When the gas-phase reaction Hf(CH3)2Cp2 + Si(OH)2(OSiH3)2 → Hf(OSi(OH)(OSiH3)2)(CH3)Cp2 + CH4 (second reactant: a molecular model of a geminal silanol; surface modeled: silica) is calculated with PBE0-D3(BJ)//ωB97X-D3(BJ) (remark: not checked against measurements), the ΔH‡ (298 K, singlet path, vs. separated reactants) is -3.5 kJ/mol. We ran ωB97M-V//ωB97X-D3(BJ) on gaseous PtO(CH3)2(cod) (cod: 1,5-cyclooctadiene) (remark: a species has a lower, rearranged form) and found that its ground-state spin degeneracy 2S+1 is 1. When an O atom (in MoO2; bonded to Mo) of the adsorbed product of the step MoO2Cl* → MoO2* + Cl* (earlier: MoO2Cl2 dissociates at its bond to Cl) on bare Ir(111) (coverage 0.98 per nm²) is calculated with r2SCAN ΔSCF on r2SCAN+rVV10 geometries (remark: its lab check passed, but had no case like this; the product may have lower forms), the O 1s XPS peak position on a Fermi-referenced binding-energy scale calibrated with one measured line is 529.02 eV. We ran RPBE//rev-vdW-DF2 on the reaction Ru(CH3CH)Cp(CO)2* → RuCp(CO)2* + CH3CH* on Ru(10-11) (remark: the barrier may be far too high, as the path may not begin at the reactant's lowest pose) and found that its barrier height from the adsorbed reactant to the transition state is 0.75 eV. We ran scalar-relativistic PBE0 on an isolated pair of neutral Na and Sr atoms (lowest electronic state found, head-on collision, by centre-of-mass energy) (remark: not checked against measurements) and found that its classical turning point at 1000 eV is 0.4772 Å and its classical turning point at 3000 eV is 0.3111 Å. We ran r2SCAN + T-matrix and Boltzmann transport on a N(O) center in B4 ZnO (charge state -1, free-carrier scattering neglected, defect concentration 1 × 10²⁰ cm⁻³) (remark: this method missed its lab check on dopants that give free carriers; the defect's scattering is probably a little low; the longest shear waves are probably too slow) and found that its mean phonon-defect scattering rate at 0.5 THz (force-constant perturbation only) is 0.0044 ns⁻¹ and its mean phonon-defect scattering rate at 1 THz (force-constant perturbation only) is 0.072 ns⁻¹. We ran rev-vdW-DF2//PBE0-D3(BJ) on the gas-phase reaction Al(N(CH3)2)2(Me-amd) → Al(N(CH3)2)2 + Me-amd (Me-amd: N,N'-dimethylacetamidinate) (remark: not checked against measurements) and found that its enthalpy of reaction at 298 K is 452.8 kJ/mol. We ran DFT-HSE06 on V_O in amorphous In-Ga-Zn-O (In:Ga:Zn = 3:1:1 at. ratio) (EF at CBM, ½O2 as reference state, 168-atom structure no. 3) (remark: a learned potential made the glass; not checked against measurements; the highest saddle's energy is only estimated) and found that its ΔEf(min) + ΔEm(long-range) for charge state +2 is 3.19 eV. We ran r2SCAN+rVV10 on the band of the O-H stretch of hydrogen-bonded OH bonded to Si (the 2nd highest in wavenumber of 3 such; one mode per cell) at the reacting site before the step O-H* + SiMe3Cl → O-SiMe3* + HCl on a-SiO2 (4.1 OH/nm²) (1.5 nm² per periodic cell) (remark: such values missed their lab check in r2SCAN+rVV10; one small patch, and a learned potential made the glass) and found that its harmonic frequency ω is 3609 1/cm and its harmonic wavenumber ν̃ of the deuterated analogue (D instead of H) is 2627 1/cm. When the reaction Si-O + H2O → Si-OH + H-O of one molecule with one Si-O bond in P-doped amorphous SiO2 (PSG) with eight Si atoms for every P atom (simulation cell Si32P4O74) (a single typical 1.62 Å bond between the attacked Si (bound to 4 O) and the leaving O (bound to 2 Si, bond angle 148°)) is calculated with PBE0-D3(BJ) on r2SCAN+rVV10 geometries (remark: the glass is a bond-switching model), the calculated Γ-point band gap of the cell before the molecule is introduced is 7.79 eV, the calculated Eg(Γ) of the cell in the reactant complex is 7.78 eV, the calculated Γ-point band gap of the cell at the transition state is 7.74 eV and the calculated supercell band gap at Γ in the product state is 7.72 eV. We ran CCSD(T)//PBE0-D3(BJ) on the gas-phase reaction [MgEt2]2 → 2 MgEt2 (remark: not checked against measurements) and found that its ΔH_diss at 298 K is 117.1 kJ/mol. When Si-site C near the boundary between SiO2 and polar-face 4H-SiC (1.4 Å into the 4H-SiC from interface 2, the C face, (000-1), of 4H-SiC against SiO2, at a site bonded to 4 C, Fermi level at the VBM of 4H-SiC, against graphite and Si) is calculated with DFT-r2SCAN (remark: one site in one model; not checked against measurements), the formation energy of the defect with charge q = +1 is 3.71 eV, the formation energy of the defect with charge q = 0 is 3.43 eV and the formation energy of the defect with charge q = -1 is 6.43 eV. When the dissociation of adsorbed MoNF2 into adsorbed MoF2 and N on Mo/N-terminated β-Mo2N(001) is calculated with RPBE//rev-vdW-DF2 (remark: the saddle has no imaginary mode on a rigid slab; the barrier may be too low, as DFT didn't follow the whole path), the barrier height from the adsorbed reactant to the transition state is 1.31 eV. When C2H2* → 2 CH* on CO-precovered Rh(111) (6.0 CO/nm²) (slab cell with a surface area of 1.01 nm²) is calculated with RPBE//rev-vdW-DF2, the barrier height from the adsorbed reactant to the transition state is 0.67 eV and the reverse barrier referenced to the products adsorbed separately is 1.05 eV. When In-doped wurtzite GaN with In on 4.17% of cation sites (stress-free, Ga46In2N48 SQS supercell, one configuration) is calculated with r2SCAN+rVV10, the ECN of Ga is 4.0, the mean Ga bond length is 1.946 Å, the ECN of In is 4.0, the mean In bond length is 2.110 Å, the ECN of N is 4.0 and the mean N bond length is 1.950 Å. We ran r2SCAN on HSE06 geometries on the (F(i) + O(i)) complex in diamond cubic Si in Fd-3m, cubic (charge 0, spin 1/2, about Cs symmetry, nucleus: Si with 4 Si at 2.35 to 2.37 Å, 3.16 Å from the atom with the most spin, mean of 2 alike) (remark: this charge is never the stable one; the isotropic part lacks core polarization) and found that its Fermi-contact hyperfine coupling a for silicon-29 is -38.3 MHz and its anisotropic part b of the silicon-29 hyperfine interaction (where A∥ = a + 2b) is 1.85 MHz. We ran DFT-PBEsol on Al/V co-substituted HfO2 (monoclinic, P21/c) with cation fractions of 3.12% and 3.12%, respectively (stress-free, Hf30AlVO64 SQS supercell, one configuration) (remark: not checked against measurements) and found that its shortest cell edge in the pseudocubic setting is 5.080 Å, its median of the three pseudocubic lattice parameters is 5.139 Å and its longest pseudocubic lattice parameter is 5.276 Å. We ran DFT-r2SCAN on B on Al's site in alpha-Al2O3 in R-3c and found that its B–O nearest-neighbour bond length for charge +1 is 1.41 Å, its off-center displacement of B (charge state +1) is 0.81 Å, its B–O nearest-neighbour bond length for charge -2 is 1.60 Å and its off-center displacement of B (charge state -2) is 1.38 Å. We ran PBE0-D3(BJ) on the gas-phase reaction CH3N(CH3)CH2CH2NCH2 → CH3N(CH3)CH2CH2 + CH2N (remark: not checked against measurements) and found that its enthalpy of reaction at 298 K is 294.1 kJ/mol and its molar reaction entropy at 298 K, 1 bar is 187 J/(mol K). We ran r2SCAN-D4//ωB97X-D3(BJ) on the gas-phase ion-pair formation e⁻ + Ti(OMe)3 → Ti(OMe)2⁺ + OCH3⁻ + e⁻ (remark: not checked against measurements) and found that its thermodynamic threshold (T = 0 K) is 9.50 eV. We ran DFT (LDA) on polar orthorhombic (Pca21) Hf0.5Zr0.5O2 with La on 6.25% of the cation sites, Ge on 3.12% of the cation sites and compensating vacancies on 1.56% of the O sites (stress-free, one quasi-random Zr15Hf14La2GeO63 cell, uniform polarization reversal through the tetragonal structure) (remark: not checked against measurements; includes an atom's hop to another site) and found that its ferroelectric switching barrier is 28.6 meV per formula unit, its energy difference between the reversed and initial states at fixed dopant positions is -6.4 meV per formula unit and its half the switched polarization along c is 49.5 μC/cm². When OH adsorbed on fluorinated anatase TiO2(101), with 5.2 terminal F and 5.2 bridging F per nm² (coverage 0.86 per nm², intact) is calculated with r2SCAN+rVV10 (remark: not checked against measurements), the Ead (negative values indicate attraction to the surface) is -0.31 eV. We ran r2SCAN ΔSCF on r2SCAN+rVV10 geometries on a surface Zr atom (bonded to 6 O, and to N of the adsorbate; 1.2 Å below the adsorbate-free surface's top heavy atom) beside the adsorbed product of the step (O)2Zr(NMe2)2* + H2O → (O)2Zr(NMe2)(OH)* + HNMe2 (earlier: Zr(NMe2)4 binds at O-H and loses NMe2 as HNMe2, then the grafted group loses NMe2 as HNMe2 to another O-H) on hydroxylated monoclinic ZrO2(-111), with 4.5 bridging OH per nm² (coverage 0.75 per nm²) (remark: its lab check passed, but had no case like this; its calibration, in a metal, may not carry over; the product may have lower forms; less sure for a transition metal in a compound) and found that its Zr 3d5/2 XPS peak position on a binding-energy scale zeroed at the adsorbate-free surface's vacuum level and calibrated with one measured line is 186.11 eV. We ran RPBE//rev-vdW-DF2 on the reaction NH3* → NH2* + H* on Ni(111) (remark: not checked against measurements) and found that its reaction energy at infinite separation of the adsorbed species is 0.22 eV. When a vacancy of Ga in zinc-blende GaP in F-43m (in its lowest form at each charge) is calculated with DFT-HSE06 (remark: it may have changed its form; not checked against measurements), the defect level (-1/-2) above Ev with -2% biaxial strain in the (001) plane, in the energetically preferred orientation is 0.799 eV. When intralayer interstitial N in free-standing monolayer MoS2 (2H phase) is calculated with r2SCAN+rVV10 (remark: the same atoms are lower as another defect; not checked against measurements), the binding energy of the free neutral atom to the sheet (positive if bound) is 0.96 eV. We ran B2GP-PLYP-D3(BJ)//ωB97X-D3(BJ) on the gas-phase dissociative ionization e⁻ + C5F12 → n-C3F7⁺ + C2F5 + 2 e⁻ (parent molecule: perfluoropentane) (remark: this method's mean absolute error is over its lab check's limit) and found that its thermodynamic threshold (T = 0 K) is 12.71 eV. We ran RPBE//rev-vdW-DF2 on SiH2CH3* dissociation to SiHCH3* + H* on the CoSi2(110) surface exposing both Co and Si (remark: not checked against measurements) and found that its reaction energy at infinite separation of the adsorbed species is 0.02 eV. When the gas-phase reaction MoOF4 + SiH3NHSiH3 → MoO(N(SiH3)2)F3 + HF (second reactant: a molecular model of an imide bridge; surface modeled: silicon nitride) is calculated with transition-state theory with Eckart tunneling on ωB97M-V//ωB97X-D3(BJ) (ωB97X-V for some structures) (remark: not checked against measurements), the decadic logarithm of the reaction rate constant in cm³ per molecule per second at 100 °C in the high-pressure limit is -21.7, the decadic logarithm of the reaction rate constant in cm³ per molecule per second at 200 °C in the high-pressure limit is -20.4, the decadic logarithm of the reaction rate constant in cm³ per molecule per second at 300 °C in the high-pressure limit is -19.4 and the decadic logarithm of the reaction rate constant in cm³ per molecule per second at 400 °C in the high-pressure limit is -18.8. When polar orthorhombic (Pca21) ZrO2 with Y on 6.25% of the cation sites and compensating vacancies on 1.56% of the O sites (ε = -2% (biaxial), (001) film, Zr30Y2O63 SQS supercell, uniform P reversal along the tetragonal-mediated path) is calculated with r2SCAN+rVV10 (remark: not checked against measurements), the ferroelectric switching barrier is 32.0 meV per formula unit, the energy difference between the reversed and initial states at fixed dopant positions is 16.6 meV per formula unit and the half the switched polarization along c is 53.6 μC/cm². We ran transition-state theory on HSE06-D3(BJ)//r2SCAN+rVV10 on the reaction Al(CH3)3(g) + H* → Al(CH3)2* + CH4(g) (exchange with a surface group; the molecule's C atom bonds to the surface group's H atom, and the rest of the molecule stays on the surface) at a surface P atom on H-covered In0.5Ga0.5P(001)-2×2 (one H on each dimer, 1.28 nm² cell) (remark: not checked against measurements; one random arrangement of the alloy) and found that its log₁₀ of the rate of crossing the barrier from the gas, per free site, in s⁻¹, at p = 1 Torr and T = 400 °C is 3.7, its log₁₀ of the rate of crossing the barrier from the gas, per free site, in s⁻¹, at p = 1 Torr and T = 550 °C is 3.2, its log₁₀ of the rate of crossing the barrier from the gas, per free site, in s⁻¹, at p = 1 Torr and T = 700 °C is 2.8, its common logarithm of the rate constant in s⁻¹ for the adsorbed reactant to cross the barrier at 400 °C is 7.0, its common logarithm of the rate constant in s⁻¹ for the adsorbed reactant to cross the barrier at 550 °C is 8.1 and its common logarithm of the rate constant in s⁻¹ for the adsorbed reactant to cross the barrier at 700 °C is 8.9. We ran DFT-r2SCAN on a Zn atom (bonded to 4 O; 2.80 Å from the defect) at interstitial H (charge -1; as a hydroxyl; nearest metals Ga at 2.3 Å, Zn at 2.5 Å, Zn at 2.8 Å, Zn at 2.9 Å and Zn at 3.0 Å) in a-GaZnO (Ga:Zn = 1:1) (remark: not checked against measurements; a learned potential made the glass; metals trap two of the electrons, and in HSE06 such forms are almost never as stable as charge +1; includes a lasting rearrangement of the glass; without the cell's charged background, about 0.2 eV higher per unit of positive charge; with the core hole its sign may differ) and found that its initial-state Zn 1s binding energy relative to the average for zinc in the defect-free film is -0.29 eV and its initial-state Zn 1s core-level binding energy shift relative to the same atom in the defect-free structure is 0.18 eV.